Calculated properties

| formula | space group | system | functional | remark | result |
|---|---|---|---|---|---|
| PrOBr | P4/nmm, #129 | vacancy on the Pr sublattice | HSE | 4f levels left out | charge-state transition level (−/3−) referenced to the VBM 1.65 eV; charge-state transition level (−/3−) under the CBM 3.88 eV |
| Cs2SiP2 | Ibam, #72 | neutral vacancy on the Si sublattice, Si-rich | r2SCAN+rVV10 | ends as P on Si's site beside a vacancy of P | formation enthalpy 2.7 eV |